First-principles data

Task: estimate the r2SCAN+rVV10 result for C<sub>6</sub>H<sub>5</sub>Cl<sub>2</sub>N (P2<sub>1</sub>/c, #14).
Answer: effective electron mass in the b direction 2.4 m₀ and electron effective mass m<sub>e</sub>* at 11° from the (001) normal 9.2 m₀

Task: estimate the r2SCAN+rVV10 result for C<sub>20</sub>H<sub>24</sub>BrNO<sub>3</sub> (P1, #1).
Answer: electron effective mass along a direction 21° from [100] 4.6 m₀ and m<sub>e</sub>* at 16° from [110] 7.6 m₀

Q: What does r2SCAN give for Ca5 N5 Nb1 (Cm, #8)?
A: The m<sub>e</sub>* at 14° from [10−1] is 0.66 m₀, the effective electron mass in the b direction is 0.71 m₀ and the m<sub>e</sub>* at 4° from [101] is 0.85 m₀.

Task: estimate the r2SCAN+rVV10 result for Hf1 Na4 Te4 (I-42m, #121).
Answer: in-plane (ab) electron effective mass 0.62 m₀ and electron m* (∥ c) 5.1 m₀